Calculated properties

interface-adjacent H interstitial at the coherent Al0.5Ga0.5N/GaN(0001) heterointerface, 0.1 Å into the Al0.5Ga0.5N from interface 2, the N face, (000-1), of GaN against Al0.5Ga0.5N, bonded to 1 Ga + 1 N at charge +1, bonded to 2 Al + 1 Ga at charge -1, Fermi level at the VBM of GaN, against H2 molecules by DFT-r2SCAN (remark: one site in one model; not checked against measurements) → formation energy, charge state +1 -0.05 eV, formation energy, charge state 0 2.87 eV, formation energy, charge state -1 4.14 eV
wurtzite AlN (P63mc), Ga substitutional on Al neighboring a Ca substitutional on Al (Ga_Al–Ca_Al), charge +1, spin 1, about C1 symmetry, nucleus: Al with 4 N at 1.85 to 1.91 Å, 3.93 Å from the atom with the most spin by PBEsol on HSE06 geometries → ²⁷Al nuclear quadrupole coupling constant (NQCC) 4.85 MHz, local spin population from Voronoi analysis -0.001 electrons
ligand-exchange pathway from TaHF4 + AlH3 to TaH2F3 + AlH2F in the gas phase by ωB97M-V//ωB97X-D3(BJ) (remark: not checked against measurements) → enthalpy of reaction at 298 K -2.0 kJ mol⁻¹, ΔGr at 1 bar and 100 °C -7.1 kJ mol⁻¹, ΔGr at 1 bar and 200 °C -8.4 kJ mol⁻¹, ΔGr at 1 bar and 300 °C -9.6 kJ mol⁻¹, ΔGr at 1 bar and 400 °C -10.8 kJ mol⁻¹
a shorted capacitor of monoclinic (P21/c) ZrO2 (001) between RuAl(110) electrodes, 8 cation planes thick, clamped to the polar phase's lattice, twofold axis a along the polar phase's long axis, CsCl-type RuAl strained to fit the film, abrupt single-domain model by r²SCAN+rVV10 (remark: not checked against measurements) → normal component of the zero-field polarization for the geometry of the film's central layers, measured from centrosymmetric cubic fluorite 0.2 μC/cm2, electric displacement at the centre of the film 0.0 μC/cm2, out-of-plane strain at the film centre with respect to bulk constrained to the same in-plane lattice 0.4 %
reaction 1/2 [Cu(Me-amd)]2(g) + 7/6 [AlCl3]2(g) + 7/2 H2(g) → CuAl2(s) + 1/3 AlH2(Me-amd)(g) + 2/3 CH3CHNCH3(g) + 2/3 HCN(g) + 7 HCl(g), Me-amd: N,N'-dimethylacetamidinate by r²SCAN+rVV10//rev-vdW-DF2 (remark: this method missed its lab check, putting depositions too far uphill) → electronic energy change of the reaction, ΔE 9.05 eV, reaction free energy at 200 °C with each gas at 1 bar 6.16 eV, reaction free energy at 300 °C with each gas at 1 bar 5.60 eV, reaction free energy at 400 °C with each gas at 1 bar 5.05 eV
HCHO* on Al/Cu-terminated η2-CuAl(001), Miller indices in the b < c < a setting by detailed balance with unit sticking on r²SCAN+rVV10//rev-vdW-DF2 (remark: the same calculation in rev-vdW-DF2 missed its lab check on binding energies) → log10(kd/s⁻¹) for desorption at 200 °C -6.0, log10(kd/s⁻¹) for desorption at 300 °C -2.0, log10(kd/s⁻¹) for desorption at 400 °C 0.8
interfacial N dangling bond backed by three Ga, with H added, in Si3N4/GaN(1-100), depth in GaN = 0.8 Å, relative to interface 1 by DFT-HSE06 (remark: one site in one model; a lower structure may be missing; not checked against measurements) → binding energy (BE) relative to gas-phase atomic H (EF − E_VBM = 0 in GaN, positive means bound) 3.80 eV, hydrogen binding energy referenced to the isolated atom (Fermi energy at the center of the GaN bandgap, positive if favorable) 4.77 eV, hydrogen binding energy referenced to the isolated atom in the n-type limit (Fermi energy at the CBM of GaN, positive if favorable) 3.16 eV
W diffusing along the (20-21)[1-210] STGB of hcp Ru by DFT-PBEsol (remark: the same calculation in r2SCAN missed its lab check) → energy of substitutional W relative to the lowest-energy W configuration there 0.00 eV, relative energy of the substitutional W–vacancy pair on Ru sites, referenced to the most stable W state there 2.04 eV
GaP (F-43m), interstitial Ni at the P core of the Lomer edge dislocation, Burgers vector 1/2⟨110⟩, line along ⟨110⟩, glide plane (001), core structure: 5/7 ring, one defect per 15.4 Å of line by DFT-r2SCAN (remark: this method missed its lab check in Si; the crystal between the cell's cores is strongly sheared) → binding energy to the dislocation in charge state 0 (positive = attractive) 0.60 eV
aqueous conversion of [Fe(C2H4NO2)(OH)(H2O)3] (octahedral, quintet, ligand bound by 1 amine N and 1 carboxyl O) to [Fe(C2H4NO2)(OH)(H2O)] (tetrahedral, quintet, ligand bound by 1 amine N and 1 carboxyl O), balanced by liquid water; ligand, in any protonation state: glycinate by r²SCAN-D4/SMD//B3LYP-D4 with no outer waters (remark: not checked against measurements) → standard Gibbs free energy change at 25 °C 4.9 kJ mol⁻¹
amorphous In-Zn oxide (In:Zn = 1:2), O atom (neighbours Zn at 1.94 Å (which has 4 O), Zn at 1.96 Å (3 O), In at 2.26 Å (5 O), In at 2.32 Å (6 O); 2.61 Å from the defect) at an O vacancy holding one H (charge +1; as H on metal; the missing O was bonded to 4 Zn; nearest metals Zn at 1.9 Å, Zn at 1.9 Å, Zn at 2.0 Å, Zn at 2.5 Å and Zn at 3.5 Å) by HSE06 ΔSCF on r²SCAN geometries (remark: not checked against measurements; a learned potential made the glass; without the cell's charged background, about 0.2 eV higher per unit of positive charge) → core-electron binding energy shift ΔCEBE of O 1s from the O mean in the defect-free film 0.20 eV
amorphous Ga-Zn-O with Ga:Zn = 1:1, O atom (bonded to 1 Ga and 3 Zn; 3.37 Å from the defect) at an O vacancy (charge 0; the missing O was bonded to 2 Ga and 1 Zn; nearest metals Zn at 1.5 Å, Ga at 1.6 Å, Ga at 2.5 Å, Zn at 3.0 Å and Ga at 3.3 Å) by LAK on r²SCAN geometries (remark: such values missed their lab check; a learned potential made the glass; the sign means little, as η is near 1) → ¹⁷O quadrupolar coupling constant C_Q -2.22 MHz
Al substituting for Co at the Σ9 (221)[1-10] symmetric tilt grain boundary in fluorite CoSi2, 0.79 solute atoms per nm² by DFT-r2SCAN (remark: not checked against measurements) → segregation energy from the same sort of site in bulk CoSi2 (negative if bound) at the most stable site -0.81 eV
Co (Fm-3m), (775) surface, unreconstructed, vicinal to (111) by RPBE on rescaled PBEsol geometries (remark: not checked against measurements) → WF 4.6 eV [lab value: Co (fcc, Fm-3m): work function 5 eV]
hydroxylated α-cristobalite SiO2(101) (4.9 OH/nm², single silanols), etch step (*O)SiCl3 + HCl(g) → *OH + SiCl4(g) (HCl breaking the last Si-O back bond; once the site has reacted with 2 HCl), computational cell spanning 1.63 nm² in the surface plane by transition-state theory on HSE06-D3(BJ)//r²SCAN+rVV10 with a CCSD(T) cluster correction (remark: r2SCAN+rVV10 missed its lab check on barriers) → log₁₀[r(1 Torr, 25 °C)/s⁻¹] for reaction from the gas phase (r per free site) -26.4, log₁₀[r(1 Torr, 250 °C)/s⁻¹] for reaction from the gas phase (r per free site) -14.2, log₁₀[r(1 Torr, 600 °C)/s⁻¹] for reaction from the gas phase (r per free site) -7.6, base-10 logarithm of the first-order rate constant in s⁻¹ for reaction of the adsorbed reactant at 25 °C -24.3, base-10 logarithm of the first-order rate constant in s⁻¹ for reaction of the adsorbed reactant at 250 °C -8.8, base-10 logarithm of the first-order rate constant in s⁻¹ for reaction of the adsorbed reactant at 600 °C -0.6
two-layer WSSe stack with atomic planes S, W, Se, Se, W, S from bottom to top, under interlayer sliding from AbA BcB into AbA CaC stacking, under -4% biaxial strain, stacking listed bottom to top, anions in uppercase by rev-vdW-DF2 (remark: not checked against measurements; sensitive to the choice of valence shells) → shear domain wall energy (Frenkel-Kontorova model) 0.989 eV/nm, tensile domain wall energy γDW from the Frenkel-Kontorova model 1.548 eV/nm, domain wall (DW) width (tensile type, Frenkel-Kontorova estimate) 8.10 nm